## double perovskite NaPr$_2$IrO$_6$ (11$\bar{3}$), outermost layer O, subsurface 2 O
DFT (r2SCAN) results
remark: 4f levels left out
empty surface states below conduction bottom: 0.10 eV
tensile surface stress averaged over directions: 0.1 N/m